r2SCAN+rVV10 with HSE06 band edges run on single-layer germanium selenide in contact with antimony(01-12) (remark: this method failed a lab check: a barrier's change between two contacts, against spectra) finished: n-type barrier height = 1.02 eV, p-type barrier height = 0.847 eV
r2SCAN+rVV10 with HSE06 band edges run on P6_3/mmc magnesium(10-11)/I-42d CuPN2(110) (remark: this method failed a lab check: a barrier's change between two metals on one substrate) finished: n-type barrier height = 1.75 eV, p-type barrier height = 1.54 eV
r2SCAN+rVV10 with HSE06 band edges run on P6/mmm SrAg5(0001)/P6_3/mmc molybdenum disulfide (0001) (remark: this method failed a lab check: a barrier's change between two metals on one substrate) finished: n-type barrier height = 0.411 eV, p-type barrier height = 1.04 eV
r2SCAN+rVV10 with HSE06 band edges run on P6_3/mmc carbon(0001)/P6_3/mmc tungsten diselenide (0001) (remark: this method failed a lab check: a barrier's change between two metals on one substrate) finished: n-type barrier height = 0.964 eV, p-type barrier height = 0.452 eV
r2SCAN+rVV10 with HSE06 band edges run on P6_3/mmc praseodymium(0001)/R-3c aluminum fluoride (10-11) (remark: this method failed a lab check: a barrier's change between two metals on one substrate; 4f levels left out) finished: n-type barrier height = 2.41 eV, p-type barrier height = 8.33 eV
r2SCAN+rVV10 with HSE06 band edges run on I4_1md niobium phosphide (101)/P-4m2 AlInAs2(100) [zincblende (110)] (remark: this method failed a lab check: a barrier's change between two metals on one substrate) finished: n-type barrier height = 0.263 eV, p-type barrier height = 1.13 eV
r2SCAN+rVV10 with HSE06 band edges run on Fm-3m Pt(100) on P-4m2 AlInAs2(001) [zincblende (100)] (remark: this method failed a lab check: a barrier's change between two metals on one substrate) finished: n-type barrier height = 0.531 eV, p-type barrier height = 0.867 eV
r2SCAN+rVV10 with HSE06 band edges run on Im-3m potassium(111)/R-3 antimony triiodide (0001) (remark: this method failed a lab check: a barrier's change between two metals on one substrate) finished: n-type barrier height = 0.0660 eV, p-type barrier height = 2.12 eV
r2SCAN+rVV10 with HSE06 band edges run on Fm-3m Pt(111) on P-3m1 HfSe2(0001) (remark: this method failed a lab check: a barrier's change between two metals on one substrate) finished: n-type barrier height = 0.250 eV, p-type barrier height = 0.749 eV
r2SCAN+rVV10 with HSE06 band edges run on single-layer MoSi2N4 in contact with nickel ditelluride (remark: this method failed a lab check: a barrier's change between two contacts, against spectra) finished: n-type barrier height = 0.958 eV, p-type barrier height = 1.42 eV
r2SCAN+rVV10 with HSE06 band edges run on P6_3/mmc titanium silicon carbide (0001)/P6_322 CaTa4O11(10-12) (remark: this method failed a lab check: a barrier's change between two metals on one substrate) finished: n-type barrier height = 0.487 eV, p-type barrier height = 4.47 eV
r2SCAN+rVV10 with HSE06 band edges run on Ccce AuSn4(010)/I4_1/a hafnium germanate (112) (remark: this method failed a lab check: a barrier's change between two metals on one substrate) finished: n-type barrier height = 2.55 eV, p-type barrier height = 3.69 eV